Computed values

| Formula | Space group | System | Theory | Result |
|---|---|---|---|---|
| wurtzite GaN | P63mc | Li on Ga's site next to S on N's site, charge 0, spin 1/2, about Cs symmetry, nucleus: Ga with 4 N at 1.94 to 1.95 Å, 3.52 Å from the atom with the most spin | DFT-HSE06 | ⁶⁹Ga quadrupole coupling constant 1.98 MHz; η$_{EFG}$ 0.83; Voronoi spin population of the atom -0.002 electrons; s-orbital spin population in the atom's PAW sphere -0.001 electrons; p contribution to the site's PAW-sphere spin magnetisation -0.001 electrons |
| beta-Ga$_2$O$_3$ | - | substitutional gold impurity at the gallium site, charge -1, spin 1/2, on the Ga site with 6 O at a mean 2.00 Å, about C1 symmetry, nucleus: Ga with 4 O at 1.80 to 1.86 Å, 3.38 Å from the atom with the most spin | r²SCAN on HSE06 geometries | ⁶⁹Ga quadrupole coupling constant 20.8 MHz; Voronoi spin population of the atom 0.004 electrons |